DFT results

tetragonal MgHfPtZn (P4₂/mmc)
functional: r2SCAN meta-GGA
volume: 17 Å³/atom